Computed values

Formula  Space group  Case  Theory  Remark  Result
TiSi₂  Cmcm  Pᵢ, most stable site, P takes a site of Si and pushes that atom out, P next to 2 Si and 6 Ti, host Si displaced off the lattice sites  DFT-r2SCAN  -  Bader charge of P -1.42 e; Bader volume of P 19.0 Å³
(101̄0)-cut slab of B4 (wurtzite, P63mc) AlN with 6 cationic layers and vacuum on both sides  -  3×2 lateral cell (92 Å²), no adsorbates, 1 substitutional Y at Al sites, dopants in cation layer 1 from the surface  LDA on r2SCAN+rVV10 geometries  not checked against measurements  solution energy (taking up rock-salt YN and giving off wurtzite AlN) -0.136 eV per Y; change on doping in the vacuum-level step (face near the dopants minus far face) -0.82 eV
S substituting for Si, plus added H, near the interface of the HfO₂/SiO₂ stack on Si₀.₇₅Ge₀.₂₅(001) strained to Si  -  2.5 Å into Si₀.₇₅Ge₀.₂₅ from interface 1 (top (001) face of Si₀.₇₅Ge₀.₂₅, in contact with SiO₂)  HISS  one site in one model; includes a wider rearrangement of the stack; the same calculation in HSE06 missed its lab check  transition level above valence band of Si0.75Ge0.25 (0/-1) 1.17 eV
gaseous Mo(SiH2Br)Br3  -  -  PW6B95-D3(BJ)//ωB97X-D3(BJ)  the singlet is spin-contaminated, so the true gap may be twice this  energy of the singlet relative to the triplet 32.1 kJ/mol
MgAl2O4 spinel  Fd-3m  interstitial Ta  DD-RSH-CAM  a lower state may be missing; spin-orbit coupling matters here, and is left out; less sure for a partly filled d or f shell; the host's gap may be too wide; this method missed its lab check  transition level above valence band (+4/+3) 4.97 eV; transition level below conduction band (+4/+3) 4.26 eV; transition level above valence band (+3/+2) 6.23 eV; transition level below conduction band (+3/+2) 3.00 eV; transition level above valence band (+2/+1) 7.32 eV; transition level below conduction band (+2/+1) 1.92 eV
a-InGaZnO (In:Ga:Zn = 10:1:1)  -  O atom (bonded to 2 In and 1 Ga; 2.94 Å from the defect) at an O vacancy with one H 2.7 Å away (charge -1; as H on metal; the missing O was bonded to 3 In; the metals nearest to the vacant site are Ga at 1.6 Å, In at 2.1 Å, In at 2.1 Å, In at 2.2 Å and In at 3.9 Å)  LAK on r2SCAN geometries  such values missed their lab check; a learned potential made the glass; it may ionize in a larger cell; metals trap two of the electrons, and in HSE06 such forms are almost never as stable as charge +1  quadrupole coupling C_Q of ¹⁷O 3.78 MHz
interstitial Ni in amorphous Ta₃N₅  -  q = +2, cell-to-cell mean  DFT-r2SCAN  a learned potential made the glass  Bader charge of Ni (at the transition state of migration) 0.76 e; net spin moment (at the transition state of migration) 1 μB; distance from Ni to its nearest atom (at the transition state of migration) 1.83 Å; strain energy of the glass (at the transition state of migration) 2.12 eV
AlN(10-10), with one NH2 on each top Al and one H on each top N  -  Cl atom (in Cl3Ti; bonded to Ti) of the adsorbed product of the step N-H* + TiCl4 → N-TiCl3* + HCl, coverage 1.08 per nm²  HSE06 ΔSCF on r2SCAN+rVV10 geometries  its lab check passed, but had no case like this; the product may have lower forms  core-level Cl 2p3/2 binding energy (from the vacuum level of the adsorbate-free surface, calibrated to one measured line) 201.34 eV
SiH₃CH₃ on the Si-terminated tetragonal WSi₂(112) surface at an initial W coverage of 18.5 atoms/nm²  -  supercell area of 1.24 nm²  optB88-vdW//rev-vdW-DF2  the same calculation in rev-vdW-DF2 missed its lab check on clean surfaces; an adsorbed state may be short-lived; it may split as it lands; the layer is metastable  adsorption energy (negative if bound) -2.77 eV
V_O containing one H in a-SnO₂  -  -  HISS  a learned potential made the glass; not checked against measurements; leaves out levels buried in the valence band; some of its traps are shallow in r2SCAN, and may ionise in a larger cell  standard deviation over sites of the filled Kohn-Sham defect level (charge -1) 0.57 eV
TaB₂  P6/mmm  Rhᵢ  optB86b-vdW on r2SCAN geometries  not checked against measurements; it pushes an atom of B off its site  solution energy (against bulk Rh) 5.58 eV
a single Nb adatom on Ta(100)  -  -  RPBE  the same calculation in r2SCAN+rVV10 missed its lab check on metal adatoms  adsorption energy from the free atom (negative if bound) -5.846 eV
Li+Ti co-substituted GaN in the zinc blende structure (cation site fractions: Li 4.17%, Ti 8.33%)  -  fully relaxed, single Ga₄₂Ti₄Li₂N₄₈ SQS  r2SCAN+rVV10  not checked against measurements  energy relative to the wurtzite phase 43.4 meV per formula unit
α-In₂Se₃-type monolayer Al₂SeTe₂ (Se-Al-Te-Al-Te, bottom to top)  -  polar form = fourfold metal below, reversed form = fourfold metal above, evaluated at the polar form's lattice  HSE06 on r2SCAN+rVV10 geometries  not checked against measurements  valence band maximum relative to the vacuum above (at Γ) -4.525 eV; conduction band minimum relative to the vacuum above (at 0.96 of the way from Γ to M) -2.960 eV
zinc-blende Si₀.₅Ge₀.₅  -  Oᵢ–V_Si center, alloy with ordered site occupancy, spin-only moment 0 μ_B at charge state 0, 1 μ_B at charge state -1  DD-r2SCAN  the same atoms are lower as another defect; such values missed their lab check  relaxation energy (charge 0, from the geometry of charge -1) 0.10 eV; Huang Rhys factor (charge 0, from the geometry of charge -1) 7.3; effective phonon energy (charge 0, along the 0/-1 configuration coordinate) 14 meV; relaxation energy (charge -1, from the geometry of charge 0) 0.11 eV; Huang Rhys factor (charge -1, from the geometry of charge 0) 7.8; effective phonon energy (charge -1, along the 0/-1 configuration coordinate) 14 meV
O interstitial (O_i) near the interface, m-HfO₂(001) on a-SiO₂  -  6.3 Å into the monoclinic HfO2 from interface 1, bonded to 3 Hf + 1 O at charge +2, bonded to 3 Hf at charge -2  DFT-HSE06  one site in one model; this method missed its lab check; includes rebonding  mass-weighted displacement ΔQ between the charge states (+2/0) 9.9 amu^½ Å
reaction Ir(C2H4)2(Cp)* → Ir(cyclo[CCHCHCHCH])(C2H4)2* + H* on Ir(111) precovered with 5.6 NH per nm²  -  supercell area of 1.61 nm²  harmonic transition-state theory on r2SCAN+rVV10//rev-vdW-DF2  the same calculation in rev-vdW-DF2 missed its lab check on clean surfaces' barriers; the layer rearranges into a lower form than its reference; counts from the reactant's rearranged layer; the search may have missed a lower arrangement of the layer; may be too fast, as any rise to the separated fragments isn't counted  log10 of the forward rate constant in s⁻¹ (200 °C) 8.5; log10 of the forward rate constant in s⁻¹ (300 °C) 9.2; log10 of the forward rate constant in s⁻¹ (400 °C) 9.6
wurtzite GaN  P6₃mc  V_Ga–Sc_Ga center, charge -3, atom: Ga with 4 N at 1.84 to 2.00 Å, 3.1 Å from the defect  HSE06 ΔSCF on r2SCAN geometries  such values missed their lab check, which had only other elements  core-level Ga 2p binding-energy shift (relative to the perfect crystal) -1.41 eV
Si  Fd3̄m  Hf interstitial at the 90° Shockley partial dislocation, Burgers vector 1/6⟨112⟩, line along ⟨110⟩, glide plane (111), core structure: glide set, with the double-period reconstruction, one defect per 15.4 Å of line  HSE06 on r2SCAN geometries  not checked against measurements  most stable charge state (at the core, Fermi level at mid-gap) 1 e; most stable charge state (in the bulk, Fermi level at mid-gap) 1 e; transition level above the bulk valence band (+2/+1, at the core) 0.27 eV; transition level above the bulk valence band (+1/0, at the core) 0.68 eV; transition level above the bulk valence band (+3/+2, in the bulk) 0.07 eV; transition level above the bulk valence band (+2/+1, in the bulk) 0.25 eV
the transition state of the gas-phase protolysis SiCl4 + HBr → SiBrCl3 + HCl  -  singlet path  ωB97X-D3(BJ)  -  magnitude of the imaginary frequency 423 cm-1; total Hirshfeld charge on the first reactant's atoms 0.03 e
C₂H₄/RhAl(110) adsorption system (Al/Rh-terminated, 4.0 Al(CH₃)/nm² preadsorbed)  -  supercell area of 1.01 nm²  rev-vdW-DF2  the layer rearranges into a lower form than its reference  shortest bond from adsorbate C to surface Rh 2.22 Å; C-H bond length within the adsorbate 1.09 Å; C-C bond length within the adsorbate 1.41 Å
HfZrO4  Pc  Y on Hf's site next to interstitial H, polar orthorhombic phase, Hf and Zr in alternate (001) planes, charge -1, spin 1/2, about C1 symmetry, nucleus: Zr with 7 O at 2.03 to 2.30 Å, 3.55 Å from the atom with the most spin  DD-PBE0 on HSE06 geometries  hardly checked against measurements for such a metal; this charge is never the stable one; the orbital term is left out, and may be large; the isotropic part lacks core polarization  axial ⁹¹Zr hyperfine coupling b (A∥ = a + 2b) -0.72 MHz
amorphous InGaZnO4  -  Ga atom (bonded to 5 O; 3.92 Å from the defect) at an O vacancy holding one H (charge -1; as H on metal; the missing O was bonded to 3 In and 1 Zn; nearest metals In at 1.7 Å, Zn at 1.7 Å, In at 2.1 Å, In at 2.5 Å and Ga at 3.6 Å)  LAK on r2SCAN geometries  such values missed their lab check; a learned potential made the glass; it may ionize in a larger cell; metals trap two of the electrons, and in HSE06 such forms are almost never as stable as charge +1  quadrupole coupling C_Q of ⁷¹Ga -13.4 MHz
Mo(CO)₆* dissociation into Mo(CO)₅* and CO* on H-precovered Mo(321) (10.8 H/nm²)  -  supercell area of 1.67 nm²  optB88-vdW//rev-vdW-DF2  the same calculation in rev-vdW-DF2 missed its lab check on clean surfaces' barriers; the saddle has no imaginary mode on a rigid slab; the clean surface was searched harder than the layer  energy of the transition state less that on the clean surface, both relative to the gas 1.88 eV